DFT results

crystal	space group	functional	volume [Å³ per atom]
tetragonal Ca4Cd3	I4/mmm, tetragonal	DFT-r2SCAN	30.0